Calculations on Sn impurity at the Σ9 (221)[1-10] symmetric tilt grain boundary in body-centered cubic Mo (solute coverage of one atom per 0.89 nm²) with RPBE (remark: the same calculation in r2SCAN missed its lab check) yield a ΔE_seg for the most stable segregation site, bulk Mo substitutional reference (negative = attractive) of -1.17 eV.

Calculations on thermal Rh ALD on Rh(111) using a Rh(EtCp)(CO)2/O3/H2 pulse sequence (doses: 10 Pa for 2 s then 100 Pa for 10 s then 100 Pa for 10 s, with 5 s purges) with a mean-field microkinetic model on optB88-vdW//rev-vdW-DF2 (worse than guessing on published processes) (remark: this model missed its lab check; depends on steps whose barriers are unknown; the model has no sink for the precursor's carbon, so any that stays limits growth; no growth of Rh; that may be false, as this functional puts deposition too far uphill; not yet steady) yield a net Rh GPC at 100 °C of 0.15 atoms/nm².

Calculations on an O atom (bonded to 1 Ga and 2 Zn at 1.83 to 1.97 Å) (the higher in coupling of 2 such) in non-crystalline Ga-Zn oxide of metal composition Ga:Zn = 1:1 (defect-free quenched configuration #1) with DFT-r2SCAN (remark: such values missed their lab check; a learned potential made the glass) yield a ¹⁷O quadrupole coupling constant (C_Q) of 4.06 MHz and an asymmetry parameter η of the electric field gradient tensor of 0.31.

Calculations on the reaction Hf(NMe2)4 → Hf(NMe2)3* + NMe2* (Hf(NMe2)4 = tetrakis(dimethylamido)hafnium) at a full inhibitor layer of (diethylamino)trimethylsilane (bound by SiMe3(NEt2) → SiC7H18N* + ½ H2; 2.0 per nm²) on bare W(110) (1.48 nm² cell) with rev-vdW-DF2//r2SCAN+rVV10 (remark: not checked against measurements; an unconfirmed saddle; other bonds change too; the inhibitors move aside, over an unknown barrier) yield an apparent activation energy relative to the separated reactants of 1.52 eV and a ΔETS, inhibited minus uninhibited surface, each at its best site of 4.52 eV.

Calculations on gas-phase ion-pair production with cation rearrangement (e⁻ + CF3NO → CF3N⁺ + O⁻ + e⁻) (parent molecule: trifluoronitrosomethane) with ωB97M-V//ωB97X-D3(BJ) (remark: not checked against measurements) yield a thermochemical threshold at 0 K of 14.65 eV.

With a collision-limit estimate on PBE0-D3(BJ), we obtain for the gas-phase reaction ZnH(tBu) → ZnH + tBu (remark: not checked against measurements) a log10 of an upper bound on the high-pressure rate constant in s⁻¹ at 200 °C of -6.5, a log10 of an upper bound on the high-pressure rate constant in s⁻¹ at 300 °C of -2.1 and a log10 of an upper bound on the high-pressure rate constant in s⁻¹ at 400 °C of 0.9.

With DFT-r2SCAN, we obtain for HfO2 (polar orthorhombic Pca2₁) doped with Ca on 3.12% of the cation sublattice and charge-balanced by vacancies on 1.56% of O sites ((111) epitaxial film, biaxial strain of -2%, alloy modelled by one Hf31CaO63 SQS, spatially uniform switching where the spacer layers turn polar and the polar layers turn into spacers) (remark: the same calculation in r2SCAN+rVV10 missed its lab check; real films switch at far lower fields) a forward-switching intrinsic Ec, from the steepest gradient of the energy–polarization path of 12.4 MV/cm and an intrinsic Ec from the steepest slope of the path (backward) of 8.6 MV/cm.

Calculations on substitutional Rh on the Ga site in gallium nitride (q = +2) with HSE06 (partly with r2SCAN force constants) + T-matrix (remark: not checked against measurements; the defect's scattering is probably a little low; a weak resonance can come from the cell's size; from a small supercell, whose images affect the defect strongly) yield a phonon-scattering resonance frequency f_res of 3.6 THz.

With LAK ΔSCF on r2SCAN geometries, we obtain for a Ga atom (with a share of the trapped electrons; neighbours O at 1.88, 1.90 and 1.93 Å; nearest metal In at 2.69 Å; 1.7 Å from the defect) at an O vacancy holding one H (charge -1; as H on metal; the missing O was bonded to 1 In and 2 Ga; nearest metals Ga at 1.7 Å, Ga at 1.9 Å, In at 2.0 Å, In at 3.2 Å and Ga at 3.2 Å) in non-crystalline In-Ga oxide of metal composition In:Ga = 3:1 (remark: not checked against measurements; a learned potential made the glass; it may ionize in a larger cell; metals trap two of the electrons, and in HSE06 such forms are almost never as stable as charge +1; without the cell's charged background, about 0.2 eV higher per unit of positive charge) a Ga 2p core-level binding energy shift relative to the Ga average in the defect-free film of -0.79 eV.

Calculations on the band of the symmetric C-H stretch of CH3 bonded to Si (3 modes per cell) at the reacting site after the step SiMe3(NMe2) → SiMe3* + NMe2* on adsorbate-free (0001) surface of the α polymorph of Al2O3 (cell covering 1.4 square nanometres) with rev-vdW-DF2 (remark: such values missed their lab check in r2SCAN+rVV10; the product may have lower forms) yield an ω_harm (intensity-weighted mean) of 2929 cm^-1.

Calculations on the reaction Si* + F* + SiCl4(g) → SiCl* + SiFCl3(g) at a top Si atom (originally bonded to 3 O and 1 F) on F-covered α-cristobalite SiO2(101), 4.9 F per nm² (simulation cell with a 1.63 nm² cross-section parallel to the surface) with HSE06-D3(BJ)//r2SCAN+rVV10 (remark: not checked against measurements) yield a reaction energy of the ligand's uptake of -0.02 eV.

Calculations on wurtzite AlN with Sc on 27.1% of the cation sites ((0001) film at +1% biaxial strain, one quasi-random Al35Sc13N48 cell, uniform polarization reversal through the layered hexagonal structure) with DFT-PBEsol yield a spontaneous polarization Ps (half the switched charge along c) of 107.7 μC/cm².

With ωB97M-V//r2SCAN+rVV10, we obtain for adsorbed XeF2 on hydroxylated hexagonal-phase La2O3(0001) with a hydroxyl density of 10.0 OH nm⁻² (coverage 0.83 per nm², reacted: split into Xe (unbound) and 2 × F (on La), 2 Xe-F bonds opened) (remark: not checked against measurements; one of several forms of this termination; the surface is metastable, as it has a lower form; other products may be lower) an energy change on reactive adsorption of the gas-phase molecule (negative if exothermic) of -5.00 eV.

Calculations on a parallel bilayer of H-MoTe2 sliding from AbA BcB to AbA CaC stacking (sites lettered from the bottom, anions in capitals) with rev-vdW-DF2 (remark: not checked against measurements; sensitive to the choice of valence shells) yield an interlayer binding energy of 22.60 meV/Å², a barrier height along the sliding path of 22.48 meV per unit cell, an area-normalized sliding barrier of 2.092 meV/Å² and a peak interlayer shear stress τ_max of 523 MPa.

Calculations on the removal of one surface atom as Ru(g) on initially bare RuAl(110), after adsorbing 12.0 S per nm² (1.00 nm² cell) with r2SCAN+rVV10 (remark: not checked against measurements; a rebuilt layer, which a real surface needn't reach; an upper bound; r2SCAN+rVV10's magnetism here may be an artefact) yield an energy required for removal at the least strongly held site found, any ligands being taken from the surface of 6.79 eV.

With DFT-r2SCAN, we obtain for an In atom (bonded to 6 O; 3.73 Å from the defect) at an O vacancy (charge 0; the missing O was bonded to 4 In; nearest metals In at 1.9 Å, In at 2.1 Å, In at 2.2 Å, In at 2.6 Å and In at 3.6 Å) in non-crystalline In-Ga oxide of metal composition In:Ga = 2:1 (remark: not checked against measurements; a learned potential made the glass; it may ionize in a larger cell; with the core hole its sign may differ) an In 1s BE shift (initial state only) vs. mean In BE of the defect-free film of 0.06 eV and an initial-state In 1s core-level binding energy shift relative to the same atom in the defect-free structure of 0.03 eV.